Task: estimate the r²SCAN result for a (100)-oriented Ba$_{3}$In$_{4}$Sn$_{4}$ surface [Immm] (Ba$_{3}$In$_{4}$Sn$_{4}$ termination above Ba$_{3}$In$_{4}$Sn$_{4}$).
Answer: work function φ 3.12 eV

Q: What does r²SCAN give for a (110)-oriented Sc$_{2}$CuAl surface [P4/mmm] (Sc$_{2}$CuAl termination above Sc$_{2}$CuAl)?
A: The surface energy is 1.41 J/m².

Q: What does r²SCAN+rVV10 with HSE06 band edges give for a missing In atom (v$_\text{In}$) in AgCdInSe$_{3}$ [Cm] (growth conditions giving the lowest defect formation energy) (remark: further charges may be stable)?
A: The defect formation enthalpy with the Fermi energy at midgap is 2.16 eV.

Q: What does HSE06 give for the (001) surface of ReOF4 [C2/c] (ending in O over F and ReF2, from the bulk band edges)?
A: The electron affinity χ is 4.90 eV.

Q: What does r²SCAN with HSE06 band edges give for N vacancy in BaSiN2 [Cmce] (site 8f at 0 0.1 0.42)?
A: The (0/-1) acceptor level above the valence band is 3.19 eV and the (0/-1) acceptor level below the conduction band is 0.93 eV.

Q: What does r²SCAN with HSE06 band edges give for Pm on Cu's site in Cu2ZnSnS4 [I-4] (site 2c at 0 0.5 0.25, in the growth that favours it most) (remark: further charges may be stable)?
A: The defect formation enthalpy with the Fermi energy at midgap is 2.64 eV.

Task: estimate the r²SCAN result for a (100)-oriented BaPdGe$_{3}$ surface [I4mm] (BaPdGe$_{3}$ termination above BaPdGe$_{3}$).
Answer: surface relaxation Δz of the outer Ba atoms (relative to the slab center, outward positive) 0.09 Å and surface relaxation Δz of the outer Pd atoms (relative to the slab center, outward positive) -0.24 Å

Task: estimate the r²SCAN result for a (111)-oriented TiCuGa$_{2}$ surface [P4/mmm] (TiCuGa$_{2}$ termination above TiCuGa$_{2}$).
Answer: mean in-plane tensile surface stress 2.1 N/m

Q: What does r²SCAN with HSE06 band edges give for a missing As atom (v$_\text{As}$) in ZnAlAsS [R3m] (growth conditions giving the lowest defect formation energy) (remark: further charges may be stable)?
A: The energy of formation for net charge +3 with the electron chemical potential at the VBM is 1.57 eV, the energy of formation for net charge +2 with the electron chemical potential at the VBM is 1.97 eV, the energy of formation for net charge +1 with the electron chemical potential at the VBM is 2.07 eV, the energy of formation for net charge 0 with the electron chemical potential at the VBM is 3.30 eV, the energy of formation for net charge -1 with the electron chemical potential at the VBM is 4.51 eV and the energy of formation for net charge -2 with the electron chemical potential at the VBM is 6.88 eV.

Task: estimate the r²SCAN result for a (110)-oriented C15 LaMg$_{2}$ surface [Fd$\bar{3}$m] (Mg termination above LaMg).
Answer: work function φ 3.62 eV

Q: What does r²SCAN give for a (110)-oriented Ag$_{2}$BeSiSe$_{4}$ surface [I$\bar{4}$] (half a layer of AgBe termination above Se, from the bulk band edges)?
A: The electron affinity χ is 3.87 eV.

Task: estimate the HSE06 result for a disordered solid solution of B$_{0.933}$In$_{0.067}$P [P6$_{3}$mc].
Answer: calculated SOC-corrected band gap 1.72 eV and calculated bowing parameter b of the energy gap 1.33 eV

Q: What does HSE06 give for the H interstitial (H$_\text{i}$) in wurtzite AlSb [P6$_{3}$mc]?
A: The (+1/-1) transition level above the valence band is 0.55 eV and the (+1/-1) transition level below the conduction band is 1.09 eV.

Q: What does r²SCAN with HSE06 band edges give for interstitial Sn in chalcopyrite ZnSnP2 [I-42d]?
A: The unpaired electron number in the q = +4 state is 0.00, the unpaired electron number in the q = +3 state is 1, the unpaired electron number in the q = +2 state is 0.00 and the unpaired electron number in the q = 0 state is 0.00.

Task: estimate the r²SCAN+rVV10 with HSE06 band edges result for a missing Ba atom (v$_\text{Ba}$) in BaLaAgSe$_{2}$S [Cmcm].
Answer: unpaired electron number in the q = -1 state 1 and unpaired electron number in the q = -2 state 0.00

Task: estimate the r²SCAN result for a small hole polaron in Sr$_{2}$Bi$_{2}$O$_{2}$S$_{3}$ [C2/m] (remark: no self-trapped carrier was found).
Answer: trapping energy E$_{trap}$ 0.00 eV

Q: What does HSE06 give for a Ge-for-As substitution (Ge$_\text{As}$) in CsAsSe$_{2}$ [Pbca]?
A: The (+1/0) donor level above the valence band is 0.33 eV, the (+1/0) donor level below the conduction band is 1.67 eV, the (0/-1) acceptor level above the valence band is 0.79 eV and the (0/-1) acceptor level below the conduction band is 1.21 eV.

Q: What does r²SCAN with HSE06 band edges give for a N-for-O substitution (N$_\text{O}$) in MgSiO$_{3}$ orthopyroxene (8c site (0.17, 0.2, 0.72)) (remark: further charges may be stable)?
A: The unpaired electron number in the q = 0 state is 1 and the unpaired electron number in the q = -1 state is 0.00.

Task: estimate the r²SCAN result for a (110)-oriented L12 Zr$_{3}$Al surface (ZrAl termination above 2 Zr).
Answer: work function φ 3.60 eV

Q: What does r²SCAN give for a (10$\bar{1}$1)-oriented K$_{2}$Sn(NH$_{2}$)$_{6}$ surface [R$\bar{3}$] (H termination above NH$_{2}$)?
A: The surface relaxation Δz of the outer H atoms (relative to the slab center, outward positive) is 0.12 Å.

Task: estimate the HSE06 result for a (100)-oriented Y$_{2}$MnS$_{4}$ surface [Cmc2$_{1}$] (Y$_{2}$MnS$_{4}$ termination above Y$_{2}$MnS$_{4}$, from the bulk band edges).
Answer: ionisation energy 6.11 eV

Task: estimate the r²SCAN+rVV10 result for a (111)-oriented BaSe surface [Pm$\bar{3}$m] (half a layer of Ba termination above Se).
Answer: surface energy 0.61 J/m²

Q: What does HSE06 give for a defect pair of an In-for-Zn substitution and an Ag-for-Zn substitution (In$_\text{Zn}$–Ag$_\text{Zn}$) in ZnO (remark: shallow levels aren't counted)?
A: The highest stable charge state is 1 e and the lowest stable charge state q$_{min}$ is 0 e.

Task: estimate the r²SCAN with HSE06 band edges result for the Mn interstitial (Mn$_\text{i}$) in 4H-SiC [P6$_{3}$mc] (growth conditions giving the lowest defect formation energy) (remark: further charges may be stable).
Answer: energy of formation for net charge +4 with the electron chemical potential at the VBM 3.50 eV, energy of formation for net charge +3 with the electron chemical potential at the VBM 2.84 eV, energy of formation for net charge +2 with the electron chemical potential at the VBM 2.74 eV, energy of formation for net charge +1 with the electron chemical potential at the VBM 3.73 eV, energy of formation for net charge 0 with the electron chemical potential at the VBM 6.22 eV and energy of formation for net charge -1 with the electron chemical potential at the VBM 8.82 eV

Task: estimate the r²SCAN with HSE06 band edges result for a missing P atom (v$_\text{P}$) in MgGeP$_{2}$ [I$\bar{4}$2d] (remark: further charges may be stable).
Answer: unpaired electron number in the q = +3 state 0.00, unpaired electron number in the q = +1 state 0.00, unpaired electron number in the q = 0 state 1 and unpaired electron number in the q = -1 state 0.00

Task: estimate the HSE06 result for a (100)-oriented Ba$_{2}$CoGe$_{2}$O$_{7}$ surface [P$\bar{4}$2$_{1}$m] (O termination above Ba, from the bulk band edges).
Answer: ionisation energy 6.10 eV

Q: What does r²SCAN+U give for a neutral missing Fe atom (v$_\text{Fe}$) in cubic BaFeO$_{3}$ (in the iron-rich limit)?
A: The formation energy before relaxation is 8.62 eV and the change in total magnetization is -6.3 μB.

Task: estimate the HSE06 result for a (110)-oriented Al$_{3}$O$_{3}$N surface [Pnma] (half a layer of Al termination above Al$_{2}$O$_{3}$N and Al, from the bulk band edges).
Answer: electron affinity χ 0.39 eV

Task: estimate the r²SCAN result for a (110)-oriented Cu$_{6}$SnWSe$_{8}$ surface [F$\bar{4}$3m] (half a layer of Cu$_{4}$Se$_{4}$ termination above Cu$_{2}$SnWSe$_{4}$, from the bulk band edges).
Answer: electron affinity χ 4.55 eV

Task: estimate the HSE06 result for a S-for-P substitution (S$_\text{P}$) in CdP$_{2}$ [Pna2$_{1}$] (Wyckoff position 4a (0.01, 0.73, 0.15)) (remark: further charges may be stable).
Answer: (+1/-1) transition level above the valence band 1.54 eV and (+1/-1) transition level below the conduction band 0.57 eV

Task: estimate the HSE06 result for a Ge-for-As substitution (Ge$_\text{As}$) in As$_{2}$Se$_{3}$ [Pnma] (4c site (0.05, 0.25, 0.17)) (remark: The perfect crystal gains by a distortion that a defect or a carrier set off in another calculation, so it is probably unstable at 0 K, and these numbers are for the undistorted form).
Answer: (+1/-1) transition level above the valence band 0.56 eV and (+1/-1) transition level below the conduction band 0.72 eV

Q: What does r²SCAN give for a (11$\bar{1}$)-oriented Cs$_{3}$PuO$_{4}$(OH)$_{2}$·3H$_{2}$O surface [C2/c] (H termination above 2 Cs)?
A: The m$_{loc}$ of the uppermost Pu sites is 0.94 μB.